First-principles data

hexagonal Ba3ScTe2Se3 (space group P63/mcm, hexagonal) by r2SCAN+rVV10, harmonic -> lowest zone-center optical phonon frequency from r2SCAN (imaginary modes shown as negative) 52 cm-1, highest Γ-point phonon frequency without LO-TO splitting (r2SCAN) 297 cm-1, softest cell-doubling zone-boundary phonon in r2SCAN (imaginary frequencies given as negative) 25 cm-1, highest lattice vibrational frequency from the r2SCAN meta-GGA 297 cm-1